DFT results

When SnPb3Ge2Si2 (space group C2) is calculated with vdW-DF-C09 (remark: doubtful: it includes the strain energy of another functional's geometry), the formation energy referenced to the I212121 phases of Sn₂GeSi and Pb₂GeSi is 0.428 meV atom⁻¹.